{"formula": "bare tetragonal SrTiO3(001), TiO2-ended", "case": "ordered monolayer of the amine C6H7N (R-NH2 → RNH2*, R = phenyl), 2.2 molecules per nm², 2 per cell", "xc": "rev-vdW-DF2", "remark": "this kind of calculation missed its lab check", "film thickness from the topmost atom of the uncoated substrate to the topmost atom of the monolayer, ignoring hydrogen [Å]": 3.8}
{"formula": "bare hexagonal La2O3(0001)", "case": "ordered monolayer of the sulfonic acid C8H18O3S (R-SO3H → RSO3* + H*, R = octyl, H* on a surface anion), 2.99 molecules per nm², 2 per cell", "xc": "rev-vdW-DF2", "remark": "this kind of calculation missed its lab check; includes a rearrangement of the surface", "film thickness from the topmost atom of the uncoated substrate to the topmost atom of the monolayer, ignoring hydrogen [Å]": 7.9}
{"formula": "α-quartz SiO₂(0001) surface with a geminal silanol density of 9.7 nm⁻²", "case": "ordered monolayer of the aminosilane C10H12F5NSi (O-H* + R-SiMe2(NMe2) → O-SiMe2R* + HNMe2, R = pentafluorophenyl), 3.25 molecules per nm², 2 per cell", "xc": "rev-vdW-DF2", "remark": "this kind of calculation missed its lab check; includes a rearrangement of the surface", "film thickness from the topmost atom of the uncoated substrate to the topmost atom of the monolayer, ignoring hydrogen [Å]": 7.2}
{"formula": "bare Pd(111) surface", "case": "ordered monolayer of the amine C6H7N (R-NH2 → RNH2*, R = phenyl), 3.81 molecules per nm², 2 per cell", "xc": "rev-vdW-DF2", "remark": "this kind of calculation missed its lab check; r2SCAN+rVV10's magnetism here may be an artefact", "film thickness from the topmost atom of the uncoated substrate to the topmost atom of the monolayer, ignoring hydrogen [Å]": 5.0}
{"formula": "uncoated rutile-phase TiO₂(110)", "case": "ordered monolayer of the carboxylic acid C11H5F17O2 (R-COOH → RCOO* + H*, R = 1H,1H,2H,2H-perfluorodecyl, H* on a surface anion), 2.61 molecules per nm², 1 per cell", "xc": "rev-vdW-DF2", "remark": "this kind of calculation missed its lab check; sensitive to the slab's thickness", "film thickness from the topmost atom of the uncoated substrate to the topmost atom of the monolayer, ignoring hydrogen [Å]": 10.9}
{"formula": "bare Cu(110) surface", "case": "ordered monolayer of the phosphonic acid C18H39O3P (R-PO(OH)2 → RPO3H* + ½ H2, R = octadecyl), 3.19 molecules per nm², 2 per cell", "xc": "rev-vdW-DF2", "remark": "this kind of calculation missed its lab check", "film thickness from the topmost atom of the uncoated substrate to the topmost atom of the monolayer, ignoring hydrogen [Å]": 16.2}
{"formula": "bare Ta(110) surface", "case": "ordered monolayer of the phosphonic acid C10H6F17O3P (R-PO(OH)2 → RPO3* + H2, R = 1H,1H,2H,2H-perfluorodecyl), 2.61 molecules per nm², 1 per cell", "xc": "rev-vdW-DF2", "remark": "this kind of calculation missed its lab check", "film thickness from the topmost atom of the uncoated substrate to the topmost atom of the monolayer, ignoring hydrogen [Å]": 12.3}
{"formula": "pristine TiN(100)", "case": "ordered monolayer of the phosphonic acid C12H24F3O3P (R-PO(OH)2 → RPO3H* + ½ H2, R = 12,12,12-trifluorododecyl), 3.74 molecules per nm², 1 per cell", "xc": "rev-vdW-DF2", "remark": "this kind of calculation missed its lab check", "film thickness from the topmost atom of the uncoated substrate to the topmost atom of the monolayer, ignoring hydrogen [Å]": 14.3}
{"formula": "clean (001) surface of monoclinic HfO₂", "case": "ordered monolayer of the thiol C6HF5S (R-SH → RS* + H*, R = pentafluorophenyl, H* on a surface anion), 3.79 molecules per nm², 2 per cell", "xc": "rev-vdW-DF2", "remark": "this kind of calculation missed its lab check", "film thickness from the topmost atom of the uncoated substrate to the topmost atom of the monolayer, ignoring hydrogen [Å]": 5.9}
{"formula": "bare Ag(111) surface", "case": "ordered monolayer of C6H6O (R-OH → RO* + ½ H2, R = phenyl), 3.47 molecules per nm², 1 per cell", "xc": "rev-vdW-DF2", "remark": "this kind of calculation missed its lab check", "film thickness from the topmost atom of the uncoated substrate to the topmost atom of the monolayer, ignoring hydrogen [Å]": 4.3}
{"formula": "bare Ru(101̄0) surface", "case": "ordered monolayer of the carboxylic acid C9H18O2 (R-COOH → RCOO* + ½ H2, R = octyl), 3.49 molecules per nm², 2 per cell", "xc": "rev-vdW-DF2", "remark": "this kind of calculation missed its lab check", "film thickness from the topmost atom of the uncoated substrate to the topmost atom of the monolayer, ignoring hydrogen [Å]": 8.9}
{"formula": "diamond(111) surface whose top C atoms each carry one H", "case": "ordered monolayer of the alkene C20H40 (C-H* + R-CH=CH2 → C-CH2CH2R*, R = octadecyl), 4.56 molecules per nm², 1 per cell", "xc": "rev-vdW-DF2", "remark": "this kind of calculation missed its lab check", "film thickness from the topmost atom of the uncoated substrate to the topmost atom of the monolayer, ignoring hydrogen [Å]": 20.5}
{"formula": "bare Al(111) surface", "case": "ordered monolayer of the carboxylic acid C7H6O2 (R-COOH → RCOO* + ½ H2, R = phenyl), 4.84 molecules per nm², 2 per cell", "xc": "rev-vdW-DF2", "remark": "this kind of calculation missed its lab check", "film thickness from the topmost atom of the uncoated substrate to the topmost atom of the monolayer, ignoring hydrogen [Å]": 6.9}
{"formula": "4H-polytype SiC(0001) with every topmost Si atom bearing one OH", "case": "ordered monolayer of the aminosilane C15H35NSi (O-H* + R-SiMe2(NMe2) → O-SiMe2R* + HNMe2, R = undecyl), 2.04 molecules per nm², 1 per cell", "xc": "rev-vdW-DF2", "remark": "this kind of calculation missed its lab check; on the hexagonally stacked one of this polytype's two terraces", "film thickness from the topmost atom of the uncoated substrate to the topmost atom of the monolayer, ignoring hydrogen [Å]": 8.4}
{"formula": "bare α-Al2O3(1-102)", "case": "ordered monolayer of the sulfonic acid C8H18O3S (R-SO3H → RSO3* + H*, R = octyl, H* on a surface anion), 4.11 molecules per nm², 1 per cell", "xc": "rev-vdW-DF2", "remark": "this kind of calculation missed its lab check", "film thickness from the topmost atom of the uncoated substrate to the topmost atom of the monolayer, ignoring hydrogen [Å]": 10.1}
{"formula": "pristine NiAl(110)", "case": "ordered monolayer of the phosphonic acid C12H24F3O3P (R-PO(OH)2 → RPO3H* + ½ H2, R = 12,12,12-trifluorododecyl), 3.46 molecules per nm², 2 per cell", "xc": "rev-vdW-DF2", "remark": "this kind of calculation missed its lab check", "film thickness from the topmost atom of the uncoated substrate to the topmost atom of the monolayer, ignoring hydrogen [Å]": 14.2}
{"formula": "pristine MgO(100)", "case": "ordered monolayer of the carboxylic acid C5H10O2 (R-COOH → RCOO* + H*, R = butyl, H* on a surface anion), 3.25 molecules per nm², 2 per cell", "xc": "rev-vdW-DF2", "remark": "this kind of calculation missed its lab check", "film thickness from the topmost atom of the uncoated substrate to the topmost atom of the monolayer, ignoring hydrogen [Å]": 5.5}
{"formula": "uncoated rutile-phase SnO₂(110)", "case": "ordered monolayer of the phosphonic acid C12H11O3P (R-PO(OH)2 → RPO3H* + H*, R = biphenyl-4-yl, H* on a surface anion), 3.11 molecules per nm², 2 per cell", "xc": "rev-vdW-DF2", "remark": "this kind of calculation missed its lab check; sensitive to the slab's thickness; a proton has passed between the heads, so the equation gives their average form", "film thickness from the topmost atom of the uncoated substrate to the topmost atom of the monolayer, ignoring hydrogen [Å]": 8.4}
{"formula": "bare Rh(111)", "case": "ordered monolayer of the thiol C6H6S (R-SH → RS* + ½ H2, R = phenyl), 4.6 molecules per nm², 2 per cell", "xc": "rev-vdW-DF2", "remark": "this kind of calculation missed its lab check", "film thickness from the topmost atom of the uncoated substrate to the topmost atom of the monolayer, ignoring hydrogen [Å]": 6.1}
{"formula": "pristine AlN(101̄0)", "case": "ordered monolayer of the thiol C11H24S (R-SH → RS* + H*, R = undecyl, H* on a surface anion), 2.59 molecules per nm², 2 per cell", "xc": "rev-vdW-DF2", "remark": "this kind of calculation missed its lab check", "film thickness from the topmost atom of the uncoated substrate to the topmost atom of the monolayer, ignoring hydrogen [Å]": 8.3}
{"formula": "clean wurtzite ZnO(101̄0)", "case": "ordered monolayer of the alcohol C10H5F17O (R-OH → RO* + H*, R = 1H,1H,2H,2H-perfluorodecyl, H* on a surface anion), 2.98 molecules per nm², 1 per cell", "xc": "rev-vdW-DF2", "remark": "this kind of calculation missed its lab check; protons moved, so the layer isn't quite the equation's product", "film thickness from the topmost atom of the uncoated substrate to the topmost atom of the monolayer, ignoring hydrogen [Å]": 11.9}
{"formula": "bare GaN(10-10)", "case": "ordered monolayer of the carboxylic acid C11H5F17O2 (R-COOH → RCOO* + H*, R = 1H,1H,2H,2H-perfluorodecyl, H* on a surface anion), 3.04 molecules per nm², 1 per cell", "xc": "rev-vdW-DF2", "remark": "this kind of calculation missed its lab check", "film thickness from the topmost atom of the uncoated substrate to the topmost atom of the monolayer, ignoring hydrogen [Å]": 12.7}
{"formula": "uncoated rutile-phase GeO₂(110)", "case": "ordered monolayer of the carboxylic acid C7H6O2 (R-COOH → RCOO* + H*, R = phenyl, H* on a surface anion), 2.8 molecules per nm², 1 per cell", "xc": "rev-vdW-DF2", "remark": "this kind of calculation missed its lab check; sensitive to the slab's thickness", "film thickness from the topmost atom of the uncoated substrate to the topmost atom of the monolayer, ignoring hydrogen [Å]": 5.4}
{"formula": "clean β-Ga₂O₃(010) slab", "case": "ordered monolayer of the carboxylic acid C7H6O2 (R-COOH → RCOO* + H*, R = phenyl, H* on a surface anion), 2.91 molecules per nm², 2 per cell", "xc": "rev-vdW-DF2", "remark": "this kind of calculation missed its lab check", "film thickness from the topmost atom of the uncoated substrate to the topmost atom of the monolayer, ignoring hydrogen [Å]": 6.3}
{"formula": "bare Ir(111)", "case": "ordered monolayer of the carboxylic acid C12H22O2 (R-COOH → RCOO* + ½ H2, R = undec-10-enyl), 5.24 molecules per nm², 1 per cell", "xc": "rev-vdW-DF2", "remark": "this kind of calculation missed its lab check", "film thickness from the topmost atom of the uncoated substrate to the topmost atom of the monolayer, ignoring hydrogen [Å]": 15.3}
{"formula": "bare WC(0001), ending in W", "case": "ordered monolayer of the amine C4H11N (R-NH2 → RNH2*, R = butyl), 3.9 molecules per nm², 2 per cell", "xc": "rev-vdW-DF2", "remark": "this kind of calculation missed its lab check", "film thickness from the topmost atom of the uncoated substrate to the topmost atom of the monolayer, ignoring hydrogen [Å]": 5.8}
{"formula": "bare RuAl(110)", "case": "ordered monolayer of the thiol C18H38S (R-SH → RS* + ½ H2, R = octadecyl), 5.32 molecules per nm², 2 per cell", "xc": "rev-vdW-DF2", "remark": "this kind of calculation missed its lab check; r2SCAN+rVV10's magnetism here may be an artefact", "film thickness from the topmost atom of the uncoated substrate to the topmost atom of the monolayer, ignoring hydrogen [Å]": 22.6}
{"formula": "bare Nb(110) surface", "case": "ordered monolayer of the carboxylic acid C7H6O2 (R-COOH → RCOO* + ½ H2, R = phenyl), 4.34 molecules per nm², 2 per cell", "xc": "rev-vdW-DF2", "remark": "this kind of calculation missed its lab check; a carboxylate has bent over, and binds through its carbon too", "film thickness from the topmost atom of the uncoated substrate to the topmost atom of the monolayer, ignoring hydrogen [Å]": 6.0}
{"formula": "bare Ni(111) surface", "case": "ordered monolayer of the phosphonic acid C12H27O3P (R-PO(OH)2 → RPO3H* + ½ H2, R = dodecyl), 3.85 molecules per nm², 1 per cell", "xc": "rev-vdW-DF2", "remark": "this kind of calculation missed its lab check", "film thickness from the topmost atom of the uncoated substrate to the topmost atom of the monolayer, ignoring hydrogen [Å]": 13.4}